First-principles data

BiSbSeTe₂ (R3m), two-dimensional structure, number of layers: 2 | PBE+D3 (remark: doubtful) | electron affinity: 4.58 eV
InGe₂NbO₈ (I4̄m2) | mBJ (remark: doubtful) | direction-averaged hole mass m_h (harmonic mean): 1.619 m_0
ordered Ge₀.₉Si₀.₁ (Cm), Liᵢ⁰ center, 30-atom simulation cell | GGA-PBEsol | largest atomic shift in the host crystal: 0.099 Å
In₂Al₂BAs₅ (Cm), (010)-oriented surface, 4.0 Å thick | PET-MAD-S 1.6+D3(BJ) (machine-learned potential) | surface energy per unit area: 0.64 J m⁻²
BiSI (Pnma), (010)-oriented surface, 6.2 Å thick | PW91 (remark: doubtful: it includes the strain energy of another functional's geometry) | surface energy per unit area: 0.32 J m⁻²
TiBrCl (P4/nmm), v_Cl⁰ center, 24-atom supercell, referenced to the pure elements | MACE-MPA-0 (machine-learned potential) | E_f: 2.21 eV
D022 VPt₃, (100)-oriented surface, 5.8 Å thick | GGA-PBEsol | magnetic moment: 0.34 μB per atom
CdF2, (111) film, about 10 Å thick, with H for the outermost F | HSE06@PBE | ionization potential (IP): 6.41 eV
ordered Hf₀.₅Ti₀.₅N (P4/mmm), P_N center (next to 2 Hf and 4 Ti), P doping level: 25% | GGA-PBE | electronic DOS in a window of about ±0.4 eV centered on the Fermi energy: 0.502 states/eV per atom
Zr₂IrAuSn₂ (R3m) | GGA-PBEsol | a: 4.509 Å | cell parameter along the c axis: 22.02 Å | ρ: 10.39 g/cc | average nearest-neighbor distance: 2.704 Å | minimum atomic pair distance r_min: 2.625 Å
ordered Hf₀.₈Zr₀.₂Se₂ (C2/m), two-dimensional structure, number of layers: 2 | HSE06@PBE | electron affinity: 4.65 eV
δ-HfN, (001)-oriented surface, 13.6 Å thick | GGA-PBEsol (remark: doubtful: it includes the strain energy of another functional's geometry) | surface energy per unit area: 1.72 J m⁻²
Li₂BaTa₂O₇ (I4/mmm), Taᵢ⁰ center, 24-atom simulation cell | GGA-PBEsol | calculated widest DOS gap near the Fermi level E_F: 2.146 eV | calculated ε(lowest unoccupied) − ε(highest occupied): 0.000 eV
HfVS₄ (P2/m) | PBE+D3(BJ) | average volume per atom: 18.9 Å^3/atom
AgCuAl (P3m1), v_Cu⁰ center, 27-atom supercell, referenced to the pure elements | GGA-PBEsol | E_f: 0.90 eV
SiHfO₄ (P4/nbm), (100)-oriented surface, 5.0 Å thick | revPBE | ionization potential (IP): 7.25 eV